{"compound": "a single Rh adatom on bare InAs(110)", "method": "r²SCAN+rVV10", "distance to the nearest As atom (at the easiest hop's saddle) [Å]": 2.38, "height above the clean surface's outermost atom (at the easiest hop's saddle) [Å]": -0.49, "Bader charge (at the easiest hop's saddle) [e]": -0.29, "magnitude of its Hirshfeld spin moment (at the easiest hop's saddle) [μB]": 0.62}